Computed values

formula & space group & method & enthalpy of formation [eV atom⁻¹] & expt. \\
\hline
intermetallic Sr$_{2}$NiPtAl$_{4}$ & Amm2 & DFT-r2SCAN & -0.7 & - \\
yttrium silver phosphide (YAgP$_{2}$) & P4/nmm & DFT-r2SCAN & -0.8 & - \\
TiGa3 & Pm-3m & DFT-r2SCAN & -0.3 & - \\
tungsten oxide (W$_{2}$O$_{5}$) & Cmmm & r²SCAN+U & -2.1 & W2O5 (phase not stated): formation enthalpy -2.1013 eV/atom \\
strontium yttrium silver selenide (SrYAgSe$_{3}$) & P2$_{1}$/m & r²SCAN+rVV10 & -1.8 & - \\
Ti4O7 & C2/m & r²SCAN+U & -3.2 & Ti4O7 (β): formation enthalpy -3404.5 kJ/mol, or -3.2078 eV/atom (298 K) \\
iron vanadium oxide (Fe$_{2}$V$_{2}$O$_{7}$) & C2/m & r²SCAN+U & -2.1 & - \\
intermetallic Hf$_{2}$WNi & P4/mmm & DFT-r2SCAN & -0.1 & - \\
LaHfPd2 & P4/mmm & DFT-r2SCAN & -0.7 & - \\
calcium cobalt manganese oxide (CaCo$_{2}$Mn$_{4}$O$_{12}$) & C2 & r²SCAN+U+rVV10 & -1.8 & - \\
intermetallic Zr$_{2}$V$_{3}$Fe & P6$_{3}$/mmc & DFT-r2SCAN & -0.1 & - \\
intermetallic Sr$_{3}$Pt$_{3}$Ga$_{8}$ & C2/m & DFT-r2SCAN & -0.7 & - \\